Simulation summary

Crystal & Space group & System & Theory & Remark & Result \\
\hline
Ra$_{3}$CoO$_{5}$ & I4/mcm, #140 & - & r²SCAN+U & - & energy to give off O2 4.25 eV per molecule; mass that the first step gives off as O2 2.0 % \\
K$_{4}$RhO$_{4}$ & I4/m, #87 & - & DFT (r2SCAN) & - & energy to give off O2 4.83 eV per molecule; mass that the first step gives off as O2 7.4 % \\
NaOsO$_{3}$ & R-3c, #167 & species: O2 & DFT (r2SCAN) & - & energy to give off O2 3.55 eV per molecule; mass that the first step gives off as O2 10.2 % \\
Gd$_{2}$CrO$_{6}$ & I-42m, #121 & - & DFT (r2SCAN) & the crystal is unstable & energy to give off O2 1.83 eV per molecule \\
ordered Rb$_{0.5}$K$_{0.5}$O & Pmmn, #59 & - & DFT (r2SCAN) & the crystal is unstable & energy to give off O2 2.37 eV per molecule \\
double perovskite Sr$_{2}$ScOsO$_{6}$ & - & - & DFT (r2SCAN) & - & energy to give off O2 4.98 eV per molecule; mass that the first step gives off as O2 7.9 % \\
pyrite-type PtO$_{2}$ & - & - & DFT (r2SCAN) & the crystal is unstable & energy to give off O2 1.12 eV per molecule \\
Fr$_{4}$MnO$_{4}$F & P2$_{1}$/m, #11 & - & r²SCAN+U & the crystal is unstable & energy to give off O2 5.01 eV per molecule \\
SrAg2O4 & I41/a & - & DFT (r2SCAN) & - & energy to give off O2 0.93 eV per molecule; mass that the first step gives off as O2 4.4 % \\
ilmenite NaBiO$_{3}$ & - & - & DFT (r2SCAN) & - & energy to give off O2 0.46 eV per molecule; mass that the first step gives off as O2 2.9 % \\